AlCaGaSi (#156) was studied in r²SCAN, where its calculated band gap Eg equals 0.0 eV.
Within r²SCAN, Er4Ir7Ge6 (Im-3m) (remark: 4f moments left out) is found to have a magnetic moment per atom of 0.0 Bohr magnetons per atom.